Calculated properties

Calculations on a C–Nb defect pair (CO–NbZr) in monoclinic ZrO2 (#14) (charge 0, spin 1/2, on the O site with 4 Zr at a mean 2.21 Å, about C1 symmetry, nucleus: Zr with 6 O at 2.04 to 2.29 Å and 1 C at 2.38 Å, 2.38 Å from the atom with the most spin) with DD-PBE0 on HSE06 geometries (remark: hardly checked against measurements for such a metal; this charge is never the stable one; the isotropic part lacks core polarization) yield an axial ⁹¹Zr hyperfine coupling b (A∥ = a + 2b) of -13.0 MHz.